compound	space group	case	theory	minimum V–O interatomic distance in charge state -2 [Å]	V dopant offset from the lattice site at q = -2 [Å]
HfSiO4	I41/amd	vanadium (V, which isn't a vacancy) on Hf's site	HSE06	2.12	0.31